With r2SCAN, we obtain for Sc3Hf3FeTe2 (Amm2) a states at the Fermi level of 0.71 per eV per atom.
Calculations on Zr3CoNiRhAl3 (P-6, No. 174) with r2SCAN yield a states at the Fermi level of 0.51 per eV per atom.
With r2SCAN, we obtain for PdCuAg (Cmcm, No. 63) a states at the Fermi level of 0.28 per eV per atom.
Calculations on YPd3O6 (Cmmm) with r2SCAN yield a states at the Fermi level of 0.17 per eV per atom.
With r2SCAN, we obtain for BaLa2In2 (P4/mbm, No. 127) a states at the Fermi level of 1.06 per eV per atom.
Calculations on ZrTi2InC (P4/mmm, No. 123) with r2SCAN yield a states at the Fermi level of 0.45 per eV per atom.
Calculations on CrAl5 (P6322, No. 182) with r2SCAN yield a states at the Fermi level of 0.33 per eV per atom.
Calculations on Tm3Ni6Ga2 (Im-3m, No. 229) with r2SCAN yield a states at the Fermi level of 0.55 per eV per atom.
With r2SCAN, we obtain for Rh2PdB2 (Cc, No. 9) a states at the Fermi level of 0.30 per eV per atom.
With r²SCAN+rVV10, we obtain for Ca2ScHfSb4 (P2/m, No. 10) a states at the Fermi level of 0.26 per eV per atom.
Calculations on Bi2CuIrO6 (P-1, No. 2) with r²SCAN+U yield a states at the Fermi level of 0.15 per eV per atom.
With r2SCAN, we obtain for YIrGa3 (P21/m) a states at the Fermi level of 0.40 per eV per atom.
With r2SCAN, we obtain for Ba2Pt3AgZn4 (P-4m2, No. 115) a states at the Fermi level of 0.36 per eV per atom.
Calculations on RbCuPtSe3 (P21/m, No. 11) with r²SCAN+rVV10 yield a states at the Fermi level of 0.27 per eV per atom.
Calculations on CuGa2Se4 (P-42m, No. 111) with r2SCAN yield a states at the Fermi level of 0.58 per eV per atom.
With r2SCAN, we obtain for SrPd4Al8 (I4/mmm, No. 139) a states at the Fermi level of 0.25 per eV per atom.